Calculated properties

According to HSE06, Au_i migration in hexagonal La2O3 in P-3m1, trigonal (q = -1) (remark: In r2SCAN a form with the displaced host atom further from the guest, or the host further rearranged, lies up to 0.2 eV below the lowest compact form) has a migration barrier (within the (0 0 1) plane) of 0.91 eV.
According to HSE06, W_i migration in zinc-blende BAs in F-43m, cubic (q = 0) (remark: In r2SCAN the search met a form with two or more host atoms on other elements' sites, 2.8 eV under the path's top) has a migration barrier (in all three dimensions) of 3.49 eV.
At the CCSD(T) embedded in RPA+ level, N migration by the vacancy mechanism in SiO2 (α-quartz, on O's site, paired with a vacancy of O, charge -1) (remark: At the highest saddle the closed shell isn't the lowest electronic state; A doubles amplitude reaches 0.21, so one determinant may be a poor start; this method missed its lab check) shows a migration barrier (along [0 0 1]) of 5.02 eV.
At the r2SCAN level, diffusion of Ni-site Pt via Ni vacancies in fluorite-type NiSi2 in Fm-3m, cubic (remark: In r2SCAN the search met a form with two or more host atoms on other elements' sites, 3.0 eV under the path's top; The r2SCAN search in 96 sites also met a path whose top is at only about 2.9 eV) shows a migration barrier (in all three dimensions) of 3.92 eV and a top of the highest hop in which the guest moves of 3.92 eV.
At the RPA+ on HSE06's orbitals level, Ru_i migration in AlAs (q = +2) (remark: At the highest saddle the closed shell isn't the lowest electronic state; If the spin changes on the way, to 2 unpaired electrons, the barrier in r2SCAN in the smaller cell could be as low as 2.23 eV; If the spin changes on the way, to 4 unpaired electrons, the barrier in r2SCAN could be as low as 2.14 eV; If the spin changes on the way, to 4 unpaired electrons, the barrier in HSE06 could be as low as 2.14 eV) shows a migration barrier (in all three dimensions) of 2.40 eV.
According to HSE06, Ge_i migration in GaN (q = +4) (remark: In r2SCAN a form with the displaced host atom further from the guest, or the host further rearranged, lies up to 0.5 eV below the lowest compact form; this method missed its lab check) has a migration barrier (within the (0 0 1) plane) of 1.86 eV.
At the r2SCAN on a learned potential's paths level, Ag_i migration in La3AgGeS7 in P6_3, hexagonal (ion charge: 1, path: the easiest) shows a migration barrier of 0.30 eV.
According to HSE06, Au_i migration in zinc-blende ZnS (q = +1) (remark: this method missed its lab check) has a migration barrier (in all three dimensions) of 0.67 eV.
At the r2SCAN on a learned potential's paths level, Cu vacancy hopping in eta-Ti3Cu3O (path: the easiest) shows a migration barrier of 0.56 eV.
At the CCSD(T) embedded in RPA+ level, diffusion of P-site S via P vacancies in GaP (q = +2) (remark: The guest and the vacancy have formal charges of one sign, so they may repel, and be kept together only by the definition; The program warned of gap_may_close; The region's orbitals weren't clearly set apart from the rest in both structures, so the two regions may not be alike; The program warned of embedding_orbital_count_uncertain and gap_may_close; this method missed its lab check) shows a migration barrier (in all three dimensions) of 2.60 eV.
According to r2SCAN on a learned potential's paths, Ba migration by the interstitial mechanism in BaAl2O4 in P6322 (charge: 2, path: the easiest) has a migration barrier of 1.13 eV.
At the r2SCAN level, Cl migration by the interstitial mechanism in ZrSiO4 (zircon-type, charge +1) (remark: this method missed its lab check) shows a migration barrier (along [0 0 1]) of 0.32 eV.
According to RPA+ on r2SCAN's orbitals, Ge migration by the interstitial mechanism in SrTiO3 (tetragonal, charge +4) (remark: this method missed its lab check) has a migration barrier (in all three dimensions) of 0.83 eV.
According to r2SCAN, Si_i migration in hexagonal BN in P6_3/mmc, hexagonal (q = +2) has a migration barrier (within the (0 0 1) plane) of 0.51 eV.
At the r2SCAN level, Br_i migration in bulk 2H-WS2 in P6_3/mmc, hexagonal (q = +1) shows a migration barrier (within the (0 0 1) plane) of 0.29 eV.
According to r2SCAN, diffusion of Sc-site Sn via Sc vacancies in bixbyite Sc2O3 (q = -2) (remark: this method missed its lab check) has a migration barrier (in all three dimensions) of 2.79 eV.
According to HSE06, P_i migration in orthorhombic YF3 in Pnma, orthorhombic (q = +5) (remark: 1 of the search's elastic bands or relaxations gave no result, which could hide a lower path) has a migration barrier (along [0 1 0]) of 2.88 eV.
According to r2SCAN, B_i migration in ZnTe (q = +1) (remark: this method missed its lab check) has a migration barrier (in all three dimensions) of 0.68 eV.
At the RPA+ on HSE06's orbitals level, Mn migration by the interstitial mechanism in GaAs (zinc-blende, charge +2, unpaired electrons: 5) shows a migration barrier (in all three dimensions) of 0.77 eV.
At the RPA+ on r2SCAN's orbitals level, Ar_i migration in monoclinic ZrO2 (q = 0) (remark: this method missed its lab check) shows a migration barrier (within the (1 0 0) plane) of 2.46 eV.
According to r2SCAN, Pd_i migration in ordered zinc-blende Si0.5Ge0.5 in F-43m, cubic (q = 0) has a migration barrier (in all three dimensions) of 0.32 eV.
At the HSE06 level, Mg_i migration in ordered ferroelectric Hf0.5Zr0.5O2 in Pc, monoclinic (q = +2) shows a migration barrier (along [1 0 0]) of 2.45 eV.
According to RPA+ on r2SCAN's orbitals, C_i migration in polar orthorhombic HfO2 (q = -2) (remark: this method missed its lab check) has a migration barrier (along [0 0 1]) of 1.20 eV.
At the CCSD(T) embedded in RPA+ level, C migration by the vacancy mechanism in AlN (wurtzite, on N's site, paired with a vacancy of N, charge +2) (remark: r2SCAN's value in the smaller cell, where this and the later corrections are taken, differs from the larger cell's by 0.22 eV; this method missed its lab check) shows a migration barrier (within the (0 0 1) plane) of 3.40 eV.
At the HSE06 level, Sn migration by the vacancy mechanism in SiC in P63mc (4H, on Si's site, paired with a vacancy of Si, charge 0, unpaired electrons: 2) shows a migration barrier (within the (0 0 1) plane) of 6.27 eV and a top of the highest hop in which the guest moves of 5.07 eV.
At the r2SCAN on a learned potential's paths level, O vacancy hopping in SrSnO3 in Imma, orthorhombic (ion charge: -2, path: the easiest) shows a migration barrier of 0.68 eV.
At the r2SCAN level, Mn migration by the vacancy mechanism in Co in P63/mmc (hcp, on Co's site, paired with a vacancy of Co) (remark: In r2SCAN this host's supercell distorts by itself, as its close-packed layers shift by about 0.02 Å into pairs, which gains about 0.3 eV) shows a migration barrier (in all three dimensions) of 0.70 eV, a top of the highest hop in which the guest moves of 0.22 eV and an activation energy of diffusion of 2.49 eV. In the lab, Co (Fm-3m) shows an activation energy of diffusion of 55.5 kcal/mol (polycrystal, for Mn, from 1133 K up to Tc).
At the HSE06 level, Cl_i migration in GaSb (q = -1) shows a migration barrier (in all three dimensions) of 1.09 eV.
At the r2SCAN on a learned potential's paths level, Al vacancy hopping in Al2Ge2O7 in C2/c, monoclinic (ion charge: 3, path: the easiest) shows a migration barrier of 1.77 eV.
According to HSE06, As_i migration in bulk 2H-WSe2 in P6_3/mmc, hexagonal (q = 0, unpaired electrons: 1) has a migration barrier (within the (0 0 1) plane) of 0.96 eV.
At the r2SCAN on a learned potential's paths level, Sr_i migration in Sr3Co(CN)3 in P6_3/m, hexagonal (ion charge: 2, path: the easiest) shows a migration barrier of 0.88 eV.
According to CCSD(T) embedded in RPA+, Pt_i migration in ordered zinc-blende In0.5Ga0.5As (q = 0) (remark: The program warned of gap_may_close; The region's orbitals weren't clearly set apart from the rest in both structures, so the two regions may not be alike) has a migration barrier (in all three dimensions) of 0.69 eV.